Simulation summary

trigonal divanadium nitride (V2N) (space group P-31m, no. 162), Pt in solid solution, chemical potentials bounded by the elemental phases or spontaneous vacancy formation, competing compounds not considered by RPBE on r2SCAN geometries (remark: the same calculation in r2SCAN missed its lab check) => activation energy for V-vacancy-mediated diffusion at equilibrium under V-rich conditions, referenced to the most stable site 4.52 eV, activation energy for V-vacancy-mediated diffusion at equilibrium under N-rich conditions, referenced to the most stable site 3.25 eV